Simulation summary

* cubic zinc-blende GaN with 4.17% of the cations substituted by Ca and 4.17% by Si, fully relaxed, single Ga44Ca2Si2N48 SQS: LDA (remark: not checked against measurements) energy above the wurtzite phase 24.8 meV per formula unit
* sinoite (Si2N2O), F replacing O (F_O), ground-state structure at each charge state q: HSE06 (remark: not checked against measurements) Ω_rel for q = +1 with EF at the valence-band maximum -0.8 Å3, Ω_rel for q = +1 with EF at the conduction-band minimum 8.5 Å3, gradient of formation energy against tensile biaxial strain, (001) plane, charge +1, p-type limit (EF at VBM) 29 meV/%, slope of defect formation energy vs. tensile strain, uniaxial stress along [100], charge +1, Fermi level at the valence band edge 49 meV/%
* a-MoO3 surface (4.1 OH nm⁻²) representing the native oxide of molybdenum, MoO2Cl2 adsorbed on a full inhibitor layer of 3-hexyne (bound by hexyne + H* → C6H11*; 2.7 per nm²), surface cell area 1.46 nm², p = 10 Pa: transition-state theory on r²SCAN+rVV10 (remark: not checked against measurements; one patch of a glass that a learned potential made; with estimated vibrations) common logarithm of the fraction of sites occupied by the intact molecule at equilibrium at 400 °C, disregarding reactions -8.9
* CsCl-type RuAl(110) with an ordered adlayer of one H atom per primitive surface cell, minimal surface repeat unit: LAK + Boltzmann transport (remark: the same calculation in r2SCAN missed its lab check on pure metals; the layer's order was imposed; the layer has no moiré or disorder to scatter from) surface diffuseness 1 − p (0 = fully specular) 0.426, excess resistivity × film thickness per surface, thick-film limit, mean over current directions 4.66 μΩ cm nm, thickness-normalised excess resistivity Δρ·d for one surface of a thick film, current in the [001] direction 0.38 μΩ cm nm, thickness-normalised excess resistivity Δρ·d for one surface of a thick film, current in the [1-10] direction 9.02 μΩ cm nm
* OH-terminated amorphous InGaZnO4 (6.9 OH nm⁻²), reaction O-H* + SiCl4 → O-SiCl3* + HCl (first ligand exchange), slab area 1.16 nm² per cell: transition-state theory on rev-vdW-DF2//r²SCAN+rVV10 (remark: r2SCAN+rVV10 missed its lab check on barriers; a higher saddle may lie on the way; one patch of a glass that a learned potential made) log10 of the barrier-crossing rate in s⁻¹ per vacant site from the gas phase at 400 °C and 1 Torr 4.3, log10 of the rate constant (s⁻¹) for reaction from the adsorbed state at 100 °C 9.1, log10 of the rate constant (s⁻¹) for reaction from the adsorbed state at 200 °C 10.1, log10 of the rate constant (s⁻¹) for reaction from the adsorbed state at 300 °C 10.8, log10 of the rate constant (s⁻¹) for reaction from the adsorbed state at 400 °C 11.2
* 3C-SiC (space group F-43m), B on C's site next to a vacancy of C, in the lowest form on its migration path: GGA-PBEsol (remark: not checked against measurements) Ω_rel for q = +1 with EF at the valence-band maximum 3.8 Å3, Ω_rel for q = +1 with EF at the conduction-band minimum 3.2 Å3
* CH2CCHC(CH2)OH adsorbed on the (010) surface of ScSi with mixed Sc/Si termination (lattice parameters c < a < b): optB88-vdW//rev-vdW-DF2 (remark: the same calculation in rev-vdW-DF2 missed its lab check) adsorption energy, with more negative values meaning stronger binding -3.10 eV, formation energy w.r.t. CH4(g) + H2O(g) + H2(g) 4.56 eV
* clean (111) face of CoSi2 exposing a Si-Co-Si triple layer, (dimethylamino)trimethylsilane adsorbed, simulation cell cross-section 1.10 nm²: RPBE//r²SCAN+rVV10 (remark: not checked against measurements) molecular ΔE_ads (negative for binding) 0.45 eV
* process e⁻ + CF3SH → CF3⁻ + SH (DEA, gas phase), parent molecule: trifluoromethanethiol: r²SCAN-D4//ωB97X-D3(BJ) (remark: not checked against measurements) 0 K thermochemical limit for the reaction 1.58 eV
* polar orthorhombic (Pca21) Hf0.5Zr0.5O2 with Co on 3.12% of the cation sites and compensating vacancies on 1.56% of the O sites, stress-free, one quasi-random Zr16Hf15CoO63 cell: HSE06 (remark: not checked against measurements) unit-cell dimension a 5.249 Å, b-axis length 5.044 Å, c 5.082 Å
* cubic diamond (C), substitutional Sn (Sn_C), charge q = 0, n_def = 1×10²⁰ cm⁻³: PBEsol (partly with r²SCAN force constants) + T-matrix and Boltzmann transport (remark: the same calculation in r2SCAN missed its lab check; from a small supercell, whose images affect the defect strongly) mean phonon-defect scattering rate τ⁻¹ at 4 THz from the mass perturbation VM alone 6.7 ns⁻¹, mean phonon-defect scattering rate τ⁻¹ at 6 THz from the mass perturbation VM alone 130 ns⁻¹, mean phonon-defect scattering rate τ⁻¹ at 8 THz from the mass perturbation VM alone 820 ns⁻¹, mean phonon-defect scattering rate τ⁻¹ at 12 THz from the mass perturbation VM alone 98 ns⁻¹, mean phonon-defect scattering rate τ⁻¹ at 16 THz from the mass perturbation VM alone 59 ns⁻¹, mean phonon-defect scattering rate τ⁻¹ at 24 THz from the mass perturbation VM alone 80 ns⁻¹
* product complex of the gas-phase oxygen transfer Ru(C6H6) + N2O → RuO(C6H6) + N2, multiplicity = 3: ωB97X-D3(BJ) internuclear distance R(Ru–N) of the additional bond between the two reactant fragments 2.06 Å, Mayer bond order (MBO) of the additional Ru–N bond linking the reactants 0.39, Hirshfeld group charge Q of the atoms originating from the first reactant 0.36 e, net unpaired spin population on the atoms from the first reactant 1.11
* single Cu atom on freestanding monolayer 1H-TaS2 with a V_Ta defect: rev-vdW-DF2 (remark: not checked against measurements; leaving the opening costs more) through-plane migration barrier across the sheet from the deepest site 0.73 eV
* the aqueous cleavage of the Si-Ge bond of SiH2(OH)-Ge(GeH3)3 (a cluster model of SiGe) by water, 3 further explicit waters, in pure water, direct path with no adduct: ωB97M-V/SMD//B3LYP-D4 (remark: this method missed its lab check) ΔGRC relative to isolated reactants (T = 25 °C) 17.6 kJ/mol, free energy of TS1 with respect to the isolated reactants at 25 °C (Si–O bond forming, Si–Ge bond breaking, hydrogen transfer) 66.0 kJ/mol, G(intermediate) − G(separated reactants) at 25 °C (bond broken, new group on the center) 46.1 kJ/mol, ΔG‡(TS2, H transfer) measured from the separated reactants at 25 °C 50.1 kJ/mol, relative Gibbs energy of the post-reaction complex (25 °C, separated reactants as zero) -63.4 kJ/mol
* amorphous indium gallium zinc oxide with an atomic ratio of In:Ga:Zn = 3:1:2, Zn atom (bonded to 4 O; 3.44 Å from the defect) at an O vacancy (charge +2; the missing O was bonded to 2 In and 1 Ga; nearest metals In at 2.3 Å, In at 2.4 Å, Ga at 2.6 Å, Zn at 3.4 Å and Ga at 3.5 Å): r²SCAN (remark: not checked against measurements; a learned potential made the glass; without the cell's charged background, about 0.2 eV higher per unit of positive charge; with the core hole its sign may differ) initial-state contribution to the Zn 1s binding energy shift from the average over Zn atoms in the defect-free film 0.28 eV, Zn 1s binding energy shift in the initial-state approximation, relative to the same atom without the defect 0.02 eV
* the aqueous equilibrium [Hf(OH)4(H2O)2] + HF ⇌ [HfF(OH)3(H2O)3]: PBE0-D3(BJ)/SMD//B3LYP-D4 with 12 explicit outer waters (remark: not checked against measurements, and ωB97M-V/SMD's mean absolute error on binding constants is 1.8 log units) log K value for the reaction at 25 °C 5.4